First-principles data

With DFT (r2SCAN), we obtain for an O atom (bonded to 1 Ga and 2 Zn; 3.07 Å from the defect) at interstitial H (charge +1; as a hydroxyl; nearest metals Zn at 2.6 Å, Ga at 2.7 Å, In at 2.7 Å, Zn at 2.7 Å and Zn at 2.8 Å) in amorphous InGaZnO4 quenched at 270 K/ps (remark: such values missed their lab check; a learned potential made the glass) a quadrupole coupling C_Q of ¹⁷O of 5.22 MHz and a field-gradient asymmetry η of 0.82.

With r2SCAN ΔSCF on r2SCAN+rVV10 geometries, we obtain for a B atom (bonded to 3 F, and to O of the surface) of intact adsorbed BF3 on dried amorphous SiO2, with strained, exposed Si and 1.4 free OH per nm² (coverage 0.69 per nm²) (remark: not checked against measurements; one small patch, and a learned potential made the glass; the surface is metastable, as it has a lower form; at best metastable, as a reacted form is lower) a core-level B 1s binding-energy shift (relative to B bonded to 3 F in gaseous BF3) of -3.28 eV, an initial-state part of the B 1s shift (relative to B bonded to 3 F in gaseous BF3) of -1.34 eV and a final-state (screening) part of the B 1s shift (relative to B bonded to 3 F in gaseous BF3) of -1.94 eV.